Simulation summary

Crystal & Symmetry & System & Functional & Remark & Result \\
\hline
SiO₂ on fully strained Si₀.₇₅Ge₀.₂₅(110) (a∥ = a_Si) & - & Si dangling bond (backed by three Si, a centre of the Pb family) near the interface, 0.7 Å into the Si0.75Ge0.25 from interface 2, total charge -1, reaction: Si-H → H in one of that atom's back bonds & HSE06 hybrid DFT & one path at one site in one model; the end is hardly a minimum; a carrier stays in the bands, so the reacting atoms have another charge; this method missed its lab check & reverse barrier 0.00 eV; energy change of the reaction (products minus reactants) 1.99 eV \\
monoclinic ZrO₂ (P21/c) alloyed with Sc and V at 9.38% and 9.38% of the metal sites, respectively & - & cell and ions relaxed to zero stress, single Zr₂₆Sc₃V₃O₆₄ SQS cell & HSE06 on r2SCAN+rVV10 geometries & not checked against measurements & offset of the highest occupied level from that of the polar Pca2_1 phase, aligned at the anions 0.04 eV; conduction band minimum relative to that of the polar Pca21 phase (aligned at the anions) 0.30 eV \\
ordered Hf₀.₅Zr₀.₅O₂ & Pc & point defect Nᵢ, spin state with total moment 0 μB for defect charge -1 and 1 μB for defect charge -2 & HISS & one charge is never the lowest (negative U) & mass-weighted displacement ΔQ between charge states -1 and -2 3.46 amu^½ Å; largest atomic displacement between the -1 and -2 charge states 0.42 Å \\
NbB₂ & P6/mmm & single additional W atom, on a B site, having kicked out the B atom & r2SCAN meta-GGA & - & local magnetic moment on W 0 μB; relaxation volume 27.9 Å^3; closest W-B contact 2.03 Å \\